Computed values

| crystal | space group | system | functional | remark | result |
|---|---|---|---|---|---|
| magnesium orthosilicate (Mg2SiO4) | P-3m1, trigonal | +2% [0001] uniaxial strain | PBE+D3(BJ) | - | mh* (harmonic average over directions) 3.617 m0 |
| GaScMgO4 | R3m, rhombohedral | - | DFT-PBEsol | - | lowest zone-centre optic mode frequency (negative when imaginary) 119.4 cm^-1; mean clamped-ion dielectric constant 3.984; mean long-wavelength refractive index 1.996; extraordinary minus ordinary refractive index -0.079 |
| Zn4MgO5 | R3m, rhombohedral | (0001)-plane biaxial strain: -2.25% | DFT-PBE | - | atomic volume 12.0 A^3/atom |
| alpha-sodium aluminate | - | (0001)-plane biaxial strain: -2.4% | DFT-PBE | without LO-TO splitting | top zone-centre optical mode 684 cm^-1 |
| SnZn3Co2Nd2 | Cmcm, orthorhombic | - | DFT-PBE | - | atomic volume 19.8 A^3/atom |
| CdI2-type tin diselenide | - | (0001)-plane biaxial strain: -1% | DFT (LDA) | - | lowest zone-centre optic mode frequency (negative when imaginary) 127.7 cm^-1 |
| AuAl | Fd-3m | - | DFT-PBEsol | without LO-TO splitting | top zone-centre optical mode 213 cm^-1 |
| BN | Fmm2 | -2% uniaxial strain along [010] | GFN1-xTB (tight binding) | - | strain energy per atom 0.137 meV/atom; axial stress under uniaxial loading (tensile positive) -0.249 GPa |